DFT results

* orthorhombic AlCuAg2 (space group Imm2): r²SCAN volume 15.1 Å³ per atom
* tetragonal TiAg4Te4 (space group I-42m), (110) plane strained biaxially by -4.5%: GGA-PBEsol (remark: without LO-TO splitting) highest zone-center phonon frequency 275 cm⁻¹
* Sr2CoZnO2Se2 (space group P3m1), -1.5% uniaxial strain along [11-20]: LC-ωPBE (remark: not the ground state) largest spin moment on one atom 2.571 μB
* Mg2Pb2SSe3 (space group P3m1): mTASK hole mass (harmonic mean over directions) 1.431 m_e
* RhCuAl4 (space group P4/mcc): GGA-PBEsol lowest optical phonon at the zone centre (negative if imaginary) 101.5 cm⁻¹
* orthorhombic Cd3STe2 (space group Imm2): BEEF-vdW volume 33.4 Å³ per atom
* monoclinic PtBi3In6 (space group Cm): r²SCAN density of states within about 0.4 eV of the Fermi level 0.425 states/eV per atom, highest zone-centre vibration of the computed cell 153.9 cm⁻¹
* orthorhombic Pt4LaCa (space group Immm): r²SCAN lowest optical phonon at the zone centre (negative if imaginary) 32.94 cm⁻¹
* tetragonal InHg2AgSe4 (space group I-42m), (001) plane strained biaxially by -1%: r²SCAN energy relative to the unstrained cell 0.694 meV/atom, mean in-plane stress, positive in tension -0.376 GPa
* tetragonal Mo3Nb5 (space group P4/mmm): HSE06 theoretical band gap 0.00 eV
* WPdNi2 (space group I-4m2): MACE-MPA-0 (machine-learned potential) shear modulus (Hill average) 91.58 GPa, Young's modulus (Hill average) 243.7 GPa, elastic constant C11 299.6 GPa, elastic constant C12 224.3 GPa, elastic constant C13 183.9 GPa, elastic constant C33 376.3 GPa
* MgCrCl6 (space group R-3): GGA-PBEsol density of states within about 0.2 eV of the Fermi level 0.524 states/eV per atom, spin polarisation near the Fermi level 99.92 %, largest spin moment on one atom 2.107 μB